clean Rh(111) single-crystal surface, ordered monolayer of the alkyne C8H6 (R-C≡CH → RCC* + ½ H2, R = phenyl), coverage 4.6 molecules nm⁻², 2 per surface cell
functional: BEEF-vdW on rev-vdW-DF2 geometries
remark: not checked against measurements
monolayer formation energy per molecule from the uncoated substrate and the vapor (negative values favorable): -1.48 eV
work function Φ of the uncoated substrate: 5.36 eV

bare GaAs(111)A-(2×2), reaction PH3(g) → PH2* + H* (dissociative adsorption; PH2 goes to the Ga atom and H to the As atom) at two bonded surface atoms (bare Ga and bare As), 1.66 nm² simulation cell
functional: transition-state theory on RPBE//r2SCAN+rVV10
remark: r2SCAN+rVV10 missed its lab check on barriers
log10(rate/s⁻¹) per free site from the gas at 1 Torr, 400 °C: -6.6
log10(rate/s⁻¹) per free site from the gas at 1 Torr, 550 °C: -4.9
log10(rate/s⁻¹) per free site from the gas at 1 Torr, 700 °C: -3.7

amorphous In-Zn oxide (In:Zn = 2:1), O atom (bonded to 1 In and 3 Zn at 1.99 to 2.14 Å), defect-free, quenched sample 4
functional: HSE06 on r2SCAN geometries
remark: such values missed their lab check; a learned potential made the glass
¹⁷O quadrupolar coupling constant C_Q: 5.70 MHz

adjacent Mn_W–O_Se complex in free-standing monolayer 2H-WSe₂
functional: rev-vdW-DF2
remark: its spin or shape changed in this method; a lower bound, as the guest's own compounds aren't counted; not checked against measurements
neutral formation energy under W-rich conditions, with Mn from α-Mn and O from O₂ gas: -1.18 eV
neutral formation energy under Se-rich conditions, with Mn from α-Mn and O from O₂ gas: -1.92 eV

amorphous In-Ga-Zn oxide (In:Ga:Zn = 5:1:3), In atom (with a share of the trapped electrons; neighbours O at 2.10, 2.24, 2.25 and 2.33 Å; nearest metal Zn at 2.58 Å; 2.61 Å from the defect) at interstitial H (charge -1; as a hydroxyl; nearest metals In at 2.5 Å, In at 2.6 Å, In at 2.6 Å, Ga at 2.7 Å and Zn at 3.0 Å)
functional: LAK ΔSCF on r2SCAN geometries
remark: not checked against measurements; a learned potential made the glass; it may ionize in a larger cell; metals trap two of the electrons, and in HSE06 such forms are almost never as stable as charge +1; without the cell's charged background, about 0.2 eV higher per unit of positive charge
In 3d binding energy relative to the average for indium in the defect-free film: -0.38 eV

amorphous InZnO_x (In/Zn = 1/2), O atom (neighbours Zn at 2.03 Å (which has 4 O), In at 2.09 Å (4 O), In at 2.11 Å (5 O); 2.53 Å from the defect) at an O vacancy holding one H (charge +1; as H on metal; the missing O was bonded to 2 In and 1 Zn; nearest metals Zn at 1.8 Å, In at 2.0 Å, In at 2.3 Å, In at 3.2 Å and Zn at 3.5 Å)
functional: DFT-r2SCAN
remark: such values missed their lab check; a learned potential made the glass; the sign means little, as η is near 1
¹⁷O quadrupolar coupling constant C_Q: -5.44 MHz
asymmetry parameter η of the electric field gradient tensor: 0.93

H_i near the HfO₂/GaN(0001) interface, 5.1 Å into GaN from interface 2, N face (0001̄) of GaN against HfO₂, bonded to 1 N at charge +1 and to 3 Ga at charge -1
functional: HISS
remark: one site in one model; the same calculation in HSE06 missed its lab check
defect transition level (+1/-1) above E_V of GaN: 3.57 eV

hydroxylated (101) face of α-cristobalite SiO₂ with 4.9 OH nm⁻² present as single silanols, band of the Si-O stretch of O bonded to Hf and Si (mixed with the Hf-O stretch of O bonded to Hf and Si; one mode per cell) at the reacting site before the step O-HfCl3* + Me2NNH2 → O-HfCl2(NHNMe2)* + HCl (earlier: HfCl4 binds at O-H and loses Cl as HCl), slab model with a cell area of 1.6 nm²
functional: r2SCAN+rVV10
remark: not checked against measurements
infrared intensity per cell for polarization perpendicular to the surface: 410 km/mol

Si dangling bond (backed by three O) with B in place of the Si near the interface of nitrided SiO2 on Si(001), 5.9 Å deep in a-SiO₂, measured from interface 1
functional: HISS
remark: one site in one model; not checked against measurements
passivation reaction energy (negative if exothermic) exchanging atoms with α-rhombohedral B and Si (Fermi level at mid-gap of Si): -1.15 eV

otherwise H-covered Si(110), band of the Si-H stretch of SiH bonded to Ge and two Si (one mode per cell) beside the reacting site before the step SiH3CH3(g) → SiH2CH3* + H* (at two bonded surface atoms (bare Ge and bare Ge)), 1.3 nm² cell
functional: DFT-PBEsol
harmonic frequency ω: 2061 cm⁻¹

K_Cu substitutional defect in amorphous Cu₅₀Zr₅₀, averaged over sites
functional: DFT-r2SCAN
remark: not checked against measurements; a learned potential made the glass; some hops differ from the host atom's; only 1 site gave a value; sites were chosen for an easy hop of the host's atom
binding energy with an adjacent copper vacancy, positive when binding is favorable: 0.15 eV

a Si dangling bond (backed by three O) near the interface of SiO2 on Si0.5Ge0.5(001) strained to Si, 3.6 Å into the amorphous SiO2 from interface 2, total charge 0, reaction: Si-H + HF → Si-F + H2
functional: RPBE + transition-state theory with a kT/h prefactor
remark: one path at one site in one model; not checked against measurements
log10 k_r (s⁻¹, ZPE-corrected, T = 125 °C): -21.9
log10 k_r (s⁻¹, ZPE-corrected, T = 400 °C): -7.4

H₃PO₄ + Ge(OH)₂(OGeH₃)₂ = P(O)(OH)₂(OGe(OH)₂(OGeH₃)) + GeH₃(OH) (aqueous, forward reaction), undissociated solutes at 1 mol L⁻¹ in pure water, no explicit solvent molecules
functional: DLPNO-CCSD(T)/CBS//B3LYP-D4 plus ωB97M-V/SMD solvation
remark: checked against only a few measurements
ΔG at 25 °C: 0.3 kJ/mol

surface reaction CH₂CH(CH₂)O_ads → CH₂CH(CH)O_ads + H_ads on single-crystal Pt(111)
functional: RPBE//rev-vdW-DF2
forward activation barrier from the adsorbed reactant: 1.18 eV

SiCl₄* dissociation to SiCl₃* + Cl* over Si-precovered, Si-terminated NiSi₂(111) (13.0 adatoms/nm²), periodic surface cell of 1.15 square nanometres
functional: harmonic transition-state theory on optB88-vdW//rev-vdW-DF2
remark: the same calculation in rev-vdW-DF2 missed its lab check on clean surfaces' barriers; the saddle is mainly another motion than the bond's breaking
log10 k_fwd (s⁻¹) at 200 °C: 6.9
log10 k_fwd (s⁻¹) at 300 °C: 7.8
log10 k_fwd (s⁻¹) at 400 °C: 8.5
common logarithm of the reaction probability per molecule striking the surface from the gas at 300 °C: -3.0

gas-phase dissociative electron attachment e⁻ + BMe2(Me-amd) → BMe2 + Me-amd⁻, Me-amd: N,N'-dimethylacetamidinato
functional: CCSD(T)//ωB97X-D3(BJ)
remark: not checked against measurements
0 K thermochemical limit for the reaction: 3.41 eV

HfF₄ (100), ligand transfer F* + SiCl4 → Cl* + SiFCl3, which hands Cl to a top Hf atom (originally bonded to 6 F; already with 2 Cl in place of as many F), in-plane supercell area: 1.52 nm2
functional: RPBE//r2SCAN+rVV10
remark: r2SCAN+rVV10 missed its lab check on barriers
intrinsic barrier from the adsorbed state: 2.15 eV
energy of the TS referenced to the separated reactants: 2.43 eV
maximum energy climb along the path through desorption, from any state to a later one: 2.43 eV

GaInO₄Zn, recoiling O atom, layered structure with Ga/Zn ordering, lattice parameters b < a < c, bonded to 2 Ga and 2 Zn, 182-atom cell, 0 K, knock-on direction [-0.03 -1 -0.16], 44° away from the nearest bond direction, path passing 0.7 Å from the Ga atom 3.9 Å ahead
functional: r2SCAN molecular dynamics
remark: this method missed its lab check in oxides; may be off, as a trajectory didn't conserve energy well; may depend on the k-points and the cell's size; from the kinematics of one head-on collision with a free atom
minimum incident Xe ion energy to transfer the threshold displacement energy (any surviving defect): 42.3 eV
minimum electron kinetic energy to reach the recoil threshold for any residual lattice damage: 108 keV

perovskite BaTiO₃ supercell of 8 formula units with 1 Ti replaced by In and another 1 by Nb, lowest-energy config. found, zero-stress cell, s.g. Cm, pc axes a ≤ b ≤ c, monodomain, const. strain, 0 K
functional: DFT-PBEsol
remark: the same calculation in r2SCAN+rVV10 missed its lab check; seems to include a switch that may be irreversible; the cell is polar, so this may be a frozen ferroelectric's response
large-signal permittivity along b over ±1 MV/cm: 147
electric-field-induced polarisation at 1 MV/cm along the stiffer of +b and −b: 4.71 μC/cm2
energy stored per unit volume in a 1 MV/cm field along the stiffer of the ±b directions: 2.18 J/cm³
induced polarization ΔP at E = 1 MV/cm in the more polarizable sense of b: 21.19 μC/cm2
stored energy density at 1 MV/cm along the b axis for the softer field polarity: 7.19 J/cm³

MgAl2O4 spinel [Fd-3m], interstitial Cl
functional: G0W0 from r2SCAN + r2SCAN relaxation energies
remark: a lower state may be missing; not converged with the cell's size; the host's gap may be too narrow; the guest may have taken a host atom's site; not checked against measurements
E(0/1+) - E_VBM: 4.34 eV

amorphous InGaO_x (In/Ga = 3/1), O atom (bonded to 4 In; 3.59 Å from the defect) at an O vacancy holding two H (charge +2; as one H on metal and a hydroxyl; the missing O was bonded to 3 In and 1 Ga; nearest metals Ga at 2.0 Å, In at 2.1 Å, In at 2.2 Å, In at 2.4 Å and In at 3.6 Å)
functional: LAK on r2SCAN geometries
remark: such values missed their lab check; a learned potential made the glass; the sign means little, as η is near 1
¹⁷O quadrupolar coupling constant C_Q: 2.44 MHz

polar orthorhombic (Pca21) HfO2 with La on 6.25% of the cation sites and Nb on 6.25% of the cation sites, (001) film at -2% biaxial strain, one quasi-random Hf28La2Nb2O64 cell, uniform polarization reversal with oxygen crossing the cation planes, through Pbcm
functional: HSE06 on r2SCAN+rVV10 geometries
remark: not checked against measurements
polarisation switching barrier: 150.4 meV per formula unit

monoclinic Ga₂O₃, Ca(Ga) defect, charge 0, spin 1/2, on the Ga site with 6 O at a mean 2.00 Å, about C1 symmetry, nucleus: Ga with 4 O at 1.81 to 1.91 Å, 1.91 Å from the atom with the most spin
functional: PBEsol on HSE06 geometries
remark: the isotropic part lacks core polarization
⁶⁹Ga isotropic hyperfine coupling: -54.3 MHz
⁶⁹Ga anisotropic hyperfine parameter b (A∥ = a + 2b): 1.56 MHz

N diffusion along the coincidence interface of W(001) with TiN(001), near-coincidence 8:9 cell, rotated through 45°, TiN layer under -0.2% and -0.2% in-plane strain
functional: RPBE
remark: the same calculation in r2SCAN missed its lab check; an idealized interface; metastable, as the host can rebuild around the defect
ΔE_sub of N relative to the most stable N state there: 0.86 eV

cubic AlSb [F4̄3m, no. 216], under uniaxial tension along [111], all other stress components relaxed
functional: HSE06 on r2SCAN geometries
remark: the same calculation in r2SCAN missed its lab check
theoretical tensile strength (estimated at the strain of the r2SCAN stress peak): 11.3 GPa

anatase TiO2 with 1 Be for Ti and 1 W for Ti in 16 formula units, lowest arrangement found, stress-free
functional: DFT (LDA)
remark: the same calculation in r2SCAN+rVV10 missed its lab check; the rutile cell is partly reconstructed; the rutile cell can't hold a distortion that may lower it; these methods wrongly put other TiO2 phases below rutile
energy relative to rutile: 6.0 meV per formula unit

aqueous [Fe(C2O4)(OH)(H2O)3]⁻, octahedral, quintet, ligand bound by 2 carboxyl O; ligand, in any protonation state: oxalate
functional: ωB97M-V/SMD//B3LYP-D4 with no outer waters
intrinsic atomic orbital (IAO) charge of the Fe atom: 1.39 e
oxalate ligand IAO charge: -1.79 e
average intrinsic atomic orbital (IAO) charge per coordinated water molecule: 0.07 e
IAO charge on the hydroxide ligand: -0.79 e
IAO partial charge of the most positively charged hydrogen atom: 0.427 e
net spin population (α − β) on Fe: 3.76

amorphous GaZnO_x (Ga/Zn = 1/1), Ga atom (with a share of the trapped electrons; neighbours O at 1.83, 1.92 and 1.94 Å; nearest metal Zn at 2.35 Å; 3.32 Å from the defect) at interstitial H (charge -1; as a hydroxyl; nearest metals Zn at 2.5 Å, Ga at 2.6 Å, Ga at 2.6 Å, Zn at 2.7 Å and Zn at 2.9 Å)
functional: DFT-r2SCAN
remark: such values missed their lab check; a learned potential made the glass; metals trap two of the electrons
quadrupole interaction constant C_Q of the ⁷¹Ga nucleus: -32.5 MHz
asymmetry parameter η of the electric field gradient tensor: 0.14

gaseous MoCpBr, name: bromo(cyclopentadienyl)molybdenum
functional: G0W0@ωB97X-D3(BJ)//ωB97X-D3(BJ)
remark: not checked against measurements
ionization energy of occupied level 7, counted from the highest, degenerate levels grouped: 10.7 eV
ionization energy of occupied level 8, counted from the highest, degenerate levels grouped: 11.0 eV
ionization energy of occupied level 9, counted from the highest, degenerate levels grouped: 11.3 eV
ionization energy of occupied level 10, counted from the highest, degenerate levels grouped: 13.8 eV
ionization energy of occupied level 11, counted from the highest, degenerate levels grouped: 13.8 eV
ionization energy of occupied level 12, counted from the highest, degenerate levels grouped: 14.6 eV

alpha-GaN, Be(Ga)-B(Ga) associate, charge 0, spin 1/2, about Cs symmetry, nucleus: Ga with 4 N at 1.95 Å, 4.5 Å from the atom with the most spin, mean of 2 alike
functional: DFT-HSE06
remark: the isotropic part lacks core polarization
gallium-69 hyperfine parameter along the principal axis of weakest coupling: -3.76 MHz
gallium-69 hyperfine parameter along the principal axis of second-strongest coupling: -4.97 MHz
⁶⁹Ga A-tensor eigenvalue of largest magnitude: -5.25 MHz

Rh_i in amorphous Ge₂As₃Se₅, q = +1 e, Fermi level in mid-gap, arithmetic mean over the global-minimum sites of the cells
functional: HSE06 on r2SCAN geometries
remark: not checked against measurements; a learned potential made the glass; the guest binds to a flaw of the glass in some cells
insertion energy relative to an isolated Rh atom: -4.87 eV

reaction Ru(acac)2(CO)2* → Ru(CH3C(O)CHC(CH2)O)(acac)(CO)2* + H* on Ru(10-15), acac: acetylacetonate
functional: RPBE//rev-vdW-DF2
remark: the barrier may be far too high, as the path may not begin at the reactant's lowest pose
forward activation barrier from the adsorbed reactant: 1.11 eV